First-principles data

Task: estimate the DFT (r2SCAN) result for monoclinic ZrO₂:Se (P21/c, Se on 3.12% of anion sites) (σ = 0, Zr₃₂O₆₂Se₂ supercell).
Answer: ⟨ε^S⟩, static relative permittivity 22.3, lowest eigenvalue of the clamped static dielectric tensor 18.2, ε2^S (static, ε1^S ≤ ε2^S ≤ ε3^S, principal values) 22.9 and highest principal component of the static clamped-strain permittivity 26.0

Task: estimate the DFT (LDA) result for (Al, Li)-codoped rock-salt MgO (2 Al and 2 Li replacing Mg, 16 formula units) (lowest-energy configuration located, stress-free, space-group symmetry P4/mmm, apc ≤ bpc ≤ cpc, clamped single domain at 0 K) (remark: the same calculation in r2SCAN+rVV10 missed its lab check; r2SCAN+rVV10 misses the rise in permittivity seen in real (Be,Mg)O films).
Answer: avg. static dielectric constant κ 12.0, static dielectric constant ε0 in the a direction 14.0, static permittivity in the b direction 11.0 and c-axis static dielectric constant 11.0

Task: estimate the r2SCAN+rVV10 result for monoclinic (P21/c) ZrO2 with Eu on 12.5% of the cation sites and compensating vacancies on 3.12% of the O sites (stress-free, one quasi-random Zr28Eu4O62 cell).
Answer: ⟨ε^S⟩, static relative permittivity 19.7, lowest eigenvalue of the clamped static dielectric tensor 16.8, ε2^S (static, ε1^S ≤ ε2^S ≤ ε3^S, principal values) 20.4 and highest principal component of the static clamped-strain permittivity 21.9

Task: estimate the DFT (r2SCAN) result for polar orthorhombic (Pca21) HfO2 with Sc on 9.38% of the cation sites and V on 9.38% of the cation sites (stress-free, one quasi-random Hf26Sc3V3O64 cell).
Answer: ⟨ε^S⟩, static relative permittivity 28.4, ε11^S (static, a = long axis) 25.6, εb at fixed strain (static) 29.1 and static dielectric constant along the polar c axis at fixed strain 30.4

Task: estimate the DFT (PBEsol) result for Al-doped tetragonal (P42/nmc) Hf₀.₂₅Zr₀.₇₅O₂ with Al on 6.25% of cation sites and compensating vacancies on 1.56% of O sites (σ = 0, single SQS configuration, Zr₂₃Hf₇Al₂O₆₃) (remark: the same calculation in r2SCAN+rVV10 missed its lab check; the cell is held, and may deform if free).
Answer: ⟨ε^S⟩, static relative permittivity 53.3, lowest eigenvalue of the clamped static dielectric tensor 20.2, ε2^S (static, ε1^S ≤ ε2^S ≤ ε3^S, principal values) 50.3 and highest principal component of the static clamped-strain permittivity 89.2

Task: estimate the DFT (LDA) result for a periodic (110) heterostructure of alternating SrTiO₃ and SrZrO₃ perovskite layers (alternating 3 and 1 cation layers, zero stress, P21, pseudocubic a ≤ b, monodomain at 0 K, clamped) (remark: the same calculation in r2SCAN+rVV10 missed its lab check; the cell is polar, so this may be a frozen ferroelectric's response; omits the quantum motion that keeps real SrTiO3 non-polar).
Answer: avg. static dielectric constant κ 83.7, out-of-plane static dielectric constant 82.4, static dielectric constant ε0 in the a direction 110, static permittivity in the b direction 87.7 and c-axis static dielectric constant 53.1

Q: What does r2SCAN+rVV10 give for tetragonal HfO₂:Sc,Mo (P42/nmc, 12.5% Sc and 6.25% Mo relative to all cations) (σ = 0, single SQS configuration, Hf₂₆Sc₄Mo₂O₆₄) (remark: this method missed its lab check; the tetragonal cell is distorted, and is tetragonal only on average)?
A: The ⟨ε^S⟩, static relative permittivity is 31.7, the lowest eigenvalue of the clamped static dielectric tensor is 21.8, the ε2^S (static, ε1^S ≤ ε2^S ≤ ε3^S, principal values) is 32.9 and the highest principal component of the static clamped-strain permittivity is 40.5.

Q: What does DFT (LDA) give for monoclinic (P21/c) Hf0.5Zr0.5O2 with Ta on 12.5% of the cation sites and N on 6.25% of the anion sites (stress-free, one quasi-random Hf14Zr14Ta4O60N4 cell)?
A: The ⟨ε^S⟩, static relative permittivity is 19.7, the lowest eigenvalue of the clamped static dielectric tensor is 16.1, the ε2^S (static, ε1^S ≤ ε2^S ≤ ε3^S, principal values) is 21.1 and the highest principal component of the static clamped-strain permittivity is 21.8.

Task: estimate the r2SCAN+rVV10 result for tetragonal ZrO₂:Ge,Ti (P42/nmc, 6.25% Ge and 6.25% Ti relative to all cations) (σ = 0, single SQS configuration, Zr₂₈Ge₂Ti₂O₆₄) (remark: this method missed its lab check).
Answer: ⟨ε^S⟩, static relative permittivity 43.3, lowest eigenvalue of the clamped static dielectric tensor 18.7, ε2^S (static, ε1^S ≤ ε2^S ≤ ε3^S, principal values) 48.9 and highest principal component of the static clamped-strain permittivity 62.2

Q: What does DFT (LDA) give for Sc- and Mo-codoped o-HfO₂ (Pca2₁), Sc at 6.25% and Mo at 3.12% of the cation sublattice (σ = 0, single SQS configuration, Hf₂₉Sc₂MoO₆₄)?
A: The ⟨ε^S⟩, static relative permittivity is 22.2, the ε11^S (static, a = long axis) is 19.8, the εb at fixed strain (static) is 24.5 and the static dielectric constant along the polar c axis at fixed strain is 22.4.

Q: What does r2SCAN+rVV10 with PBEsol's Born charges and ε∞ give for perovskite CaTiO3 with 1 K for Ca and 1 Ta for Ti in 8 formula units (one quasi-random cell, stress-free, space group P1, pseudocubic axes a ≤ b ≤ c, single domain at 0 K and fixed strain) (remark: this method missed its lab check; the perovskite cell's tilts and polarity may come from its cation order; the cell is polar, so this may be a frozen ferroelectric's response; r2SCAN+rVV10 overestimates undoped CaTiO3's permittivity)?
A: The avg. static dielectric constant κ is 177, the static dielectric constant ε0 in the a direction is 202, the static permittivity in the b direction is 236 and the c-axis static dielectric constant is 91.4.

Q: What does DFT (r2SCAN) give for La- and W-codoped o-Hf₀.₅Zr₀.₅O₂ (Pca2₁), La at 6.25% and W at 3.12% of the cation sublattice (σ = 0, single SQS configuration, Zr₁₅Hf₁₄La₂WO₆₄)?
A: The ⟨ε^S⟩, static relative permittivity is 26.7, the ε11^S (static, a = long axis) is 22.3, the εb at fixed strain (static) is 29.8 and the static dielectric constant along the polar c axis at fixed strain is 28.0.

Q: What does DFT (PBEsol) give for perovskite BaZrO₃ with 1 La and 1 K for Ba per 8 formula units (lowest-energy configuration located, stress-free, space-group symmetry P4̄m2, apc ≤ bpc ≤ cpc, clamped single domain at 0 K) (remark: the same calculation in r2SCAN+rVV10 missed its lab check; a very soft mode makes the permittivity uncertain along one axis)?
A: The avg. static dielectric constant κ is 53.5, the static dielectric constant ε0 in the a direction is 53.8, the static permittivity in the b direction is 53.8 and the c-axis static dielectric constant is 53.0.

Task: estimate the DFT (LDA) result for the tetragonal (P42/nmc) phase of Hf₀.₅Zr₀.₅O₂ with cation-site Sc on 6.25% of cation sites and anion-site Cl on 3.12% of anion sites (σ = 0, single SQS configuration, Hf₁₅Zr₁₅Sc₂O₆₂Cl₂) (remark: the same calculation in r2SCAN+rVV10 missed its lab check; the tetragonal cell is distorted, and is tetragonal only on average).
Answer: ⟨ε^S⟩, static relative permittivity 30.6, lowest eigenvalue of the clamped static dielectric tensor 21.4, ε2^S (static, ε1^S ≤ ε2^S ≤ ε3^S, principal values) 33.2 and highest principal component of the static clamped-strain permittivity 37.1

Q: What does DFT (LDA) give for Ce-alloyed polar Pca2₁ HfO₂ with Ce on 12.5% of cation sites ((001) film, -2% epitaxial strain, one Hf₂₈Ce₄O₆₄ SQS supercell) (remark: not checked against measurements)?
A: The ⟨ε^S⟩, static relative permittivity is 22.5, the static relative permittivity εr along the film normal at constant strain is 24.1, the average ion-clamped dielectric constant ε∞ is 5.53, the ε11^S (static, a = long axis) is 19.8, the εb at fixed strain (static) is 23.6 and the static dielectric constant along the polar c axis at fixed strain is 24.1.

Task: estimate the DFT (r2SCAN) result for monoclinic (P21/c) Hf0.25Zr0.75O2 with Sc on 12.5% of the cation sites and compensating vacancies on 3.12% of the O sites (stress-free, one quasi-random Zr21Hf7Sc4O62 cell).
Answer: ⟨ε^S⟩, static relative permittivity 18.8, lowest eigenvalue of the clamped static dielectric tensor 16.1, ε2^S (static, ε1^S ≤ ε2^S ≤ ε3^S, principal values) 19.7 and highest principal component of the static clamped-strain permittivity 20.5

Q: What does DFT (LDA) give for monoclinic P21/c ZrO₂ co-doped with Mg (6.25%) and W (6.25%) on the cation sublattice (σ = 0, single SQS configuration, Zr₂₈Mg₂W₂O₆₄)?
A: The ⟨ε^S⟩, static relative permittivity is 20.3, the lowest eigenvalue of the clamped static dielectric tensor is 16.6, the ε2^S (static, ε1^S ≤ ε2^S ≤ ε3^S, principal values) is 21.3 and the highest principal component of the static clamped-strain permittivity is 23.2.

Task: estimate the DFT (LDA) result for anatase TiO2 with 1 B for Ti and 1 Ta for Ti in 16 formula units (lowest arrangement found, stress-free, space group P1, the ideal anatase cell's axes a ≤ b, single domain at 0 K and fixed strain) (remark: the same calculation in r2SCAN+rVV10 missed its lab check; the cell is polar, so this may be a frozen ferroelectric's response).
Answer: avg. static dielectric constant κ 39.7, static dielectric constant ε0 in the a direction 47.2, static permittivity in the b direction 47.4 and c-axis static dielectric constant 24.5

Task: estimate the DFT (PBEsol) result for Pca21-phase ZrO₂ in which Ce fills adjacent cation planes normal to a in turn, on 12.5% of the cation sites (σ = 0, Zr₂₈Ce₄O₆₄ supercell).
Answer: ⟨ε^S⟩, static relative permittivity 29.3, ε11^S (static, a = long axis) 24.6, εb at fixed strain (static) 31.1 and static dielectric constant along the polar c axis at fixed strain 32.2

Task: estimate the hybrid DFT (HSE06) result for Mg-doped monoclinic Hf₀.₇₅Zr₀.₂₅O₂ (P21/c) with Mg on 3.12% of cation sites and charge-compensating vacancies on 1.56% of O sites (σ = 0, single SQS configuration, Hf₂₃Zr₈MgO₆₃).
Answer: ⟨ε^S⟩, static relative permittivity 17.2, lowest eigenvalue of the clamped static dielectric tensor 14.8, ε2^S (static, ε1^S ≤ ε2^S ≤ ε3^S, principal values) 17.8 and highest principal component of the static clamped-strain permittivity 19.1

Q: What does DFT (LDA) give for tetragonal (P42/nmc) ZrO2 with Al on 12.5% of the cation sites and compensating vacancies on 3.12% of the O sites, with the dopants clustered on neighbouring sites (stress-free, Zr28Al4O62 cell) (remark: the same calculation in r2SCAN+rVV10 missed its lab check; the tetragonal cell is distorted, and is tetragonal only on average)?
A: The ⟨ε^S⟩, static relative permittivity is 31.5, the lowest eigenvalue of the clamped static dielectric tensor is 21.4, the ε2^S (static, ε1^S ≤ ε2^S ≤ ε3^S, principal values) is 30.6 and the highest principal component of the static clamped-strain permittivity is 42.4.

Task: estimate the r2SCAN+rVV10 result for ZrO₂:Y,Gd (P21/c monoclinic), Y on 3.12% and Gd on 3.12% of cation sites, compensating vacancies on 1.56% of O sites (σ = 0, single SQS configuration, Zr₃₀YGdO₆₃).
Answer: ⟨ε^S⟩, static relative permittivity 19.4, lowest eigenvalue of the clamped static dielectric tensor 16.3, ε2^S (static, ε1^S ≤ ε2^S ≤ ε3^S, principal values) 20.1 and highest principal component of the static clamped-strain permittivity 21.7

Q: What does hybrid DFT (HSE06) give for tetragonal (P42/nmc) HfO2 with Mg on 6.25% of the cation sites and W on 6.25% of the cation sites (stress-free, one quasi-random Hf28Mg2W2O64 cell) (remark: the same calculation in r2SCAN+rVV10 missed its lab check; the tetragonal cell is distorted, and is tetragonal only on average; linear only in small fields)?
A: The ⟨ε^S⟩, static relative permittivity is 47.6, the lowest eigenvalue of the clamped static dielectric tensor is 18.1, the ε2^S (static, ε1^S ≤ ε2^S ≤ ε3^S, principal values) is 42.6 and the highest principal component of the static clamped-strain permittivity is 82.2.

Task: estimate the DFT (LDA) result for tetragonal Hf₀.₅Zr₀.₅O₂ (P42/nmc) whose cation sites are 6.25% Gd and 3.12% Ti and whose O sites are 1.56% vacant for charge compensation (σ = 0, single SQS configuration, Zr₁₅Hf₁₄Gd₂TiO₆₃) (remark: the same calculation in r2SCAN+rVV10 missed its lab check).
Answer: ⟨ε^S⟩, static relative permittivity 35.8, lowest eigenvalue of the clamped static dielectric tensor 23.3, ε2^S (static, ε1^S ≤ ε2^S ≤ ε3^S, principal values) 41.4 and highest principal component of the static clamped-strain permittivity 42.9

Q: What does r2SCAN+rVV10 with PBEsol's Born charges and ε∞ give for perovskite-type SrHfO₃ in which cerium replaces 1 of the hafnium atoms in 8 formula units (fully relaxed, space group P1̄, pseudocubic a ≤ b ≤ c, single-domain response at constant strain, 0 K) (remark: this method missed its lab check)?
A: The avg. static dielectric constant κ is 29.1, the static dielectric constant ε0 in the a direction is 31.1, the static permittivity in the b direction is 27.7 and the c-axis static dielectric constant is 28.5.

Task: estimate the r2SCAN+rVV10 with PBEsol's Born charges and ε∞ result for rutile TiO₂ with 3 Ti replaced by V and 1 by Li in a supercell of 16 formula units (lowest-energy arrangement identified, unstressed, P1, a ≤ b in the ideal rutile setting, single-domain constant-strain response at 0 K) (remark: this method missed its lab check; functionals disagree on whether it's polar; the cell is polar, so this may be a frozen ferroelectric's response; undoped rutile TiO2 comes out much too soft).
Answer: avg. static dielectric constant κ 329, static dielectric constant ε0 in the a direction 389, static permittivity in the b direction 416 and c-axis static dielectric constant 182

Q: What does r2SCAN+rVV10 with PBEsol's Born charges and ε∞ give for a (110) superlattice of perovskite CaTiO3 and CaZrO3 (1 and 1 cation planes in turn, stress-free, space group P21/c, pseudocubic axes a ≤ b, single domain at 0 K and fixed strain) (remark: this method missed its lab check; r2SCAN+rVV10 overestimates undoped CaTiO3's permittivity)?
A: The avg. static dielectric constant κ is 34.1, the out-of-plane static dielectric constant is 36.8, the static dielectric constant ε0 in the a direction is 37.3, the static permittivity in the b direction is 38.6 and the c-axis static dielectric constant is 26.3.

Q: What does DFT (PBEsol) give for boron-doped TiO₂ anatase with interstitial hydrogen (1 B in place of Ti and 1 H_int in 16 formula units) (most stable ordering identified (P1), optimized at zero stress, undistorted anatase axes labeled so that a ≤ b, single-domain state at 0 K and fixed strain) (remark: the same calculation in r2SCAN+rVV10 missed its lab check)?
A: The avg. static dielectric constant κ is 46.7, the static dielectric constant ε0 in the a direction is 58.3, the static permittivity in the b direction is 55.2 and the c-axis static dielectric constant is 26.6.

Task: estimate the DFT (PBEsol) result for rs-CaO (16-f.u. supercell, 8 Ca replaced with Sr) (single-domain crystal at 0 K modeled by one zero-stress SQS, strain held fixed, space group P1, pseudocubic lattice constants a ≤ b ≤ c) (remark: the same calculation in r2SCAN+rVV10 missed its lab check).
Answer: avg. static dielectric constant κ 22.2, static dielectric constant ε0 in the a direction 23.0, static permittivity in the b direction 21.8 and c-axis static dielectric constant 21.9

Task: estimate the DFT (r2SCAN) result for tetragonal (P42/nmc) ZrO2 with Ho on 12.5% of the cation sites and compensating vacancies on 3.12% of the O sites (stress-free, one quasi-random Zr28Ho4O62 cell) (remark: the same calculation in r2SCAN+rVV10 missed its lab check).
Answer: ⟨ε^S⟩, static relative permittivity 35.7, lowest eigenvalue of the clamped static dielectric tensor 29.4, ε2^S (static, ε1^S ≤ ε2^S ≤ ε3^S, principal values) 35.9 and highest principal component of the static clamped-strain permittivity 41.7

Q: What does r2SCAN+rVV10 give for HfO₂:Y,Ce (P21/c monoclinic), Y on 6.25% and Ce on 3.12% of cation sites, compensating vacancies on 1.56% of O sites (σ = 0, single SQS configuration, Hf₂₉Y₂CeO₆₃)?
A: The ⟨ε^S⟩, static relative permittivity is 17.9, the lowest eigenvalue of the clamped static dielectric tensor is 15.2, the ε2^S (static, ε1^S ≤ ε2^S ≤ ε3^S, principal values) is 18.6 and the highest principal component of the static clamped-strain permittivity is 19.9.

Task: estimate the DFT (PBEsol) result for monoclinic P21/c ZrO₂ co-doped with Al (3.12%) and V (3.12%) on the cation sublattice (σ = 0, single SQS configuration, Zr₃₀AlVO₆₄).
Answer: ⟨ε^S⟩, static relative permittivity 21.6, lowest eigenvalue of the clamped static dielectric tensor 17.6, ε2^S (static, ε1^S ≤ ε2^S ≤ ε3^S, principal values) 22.5 and highest principal component of the static clamped-strain permittivity 24.6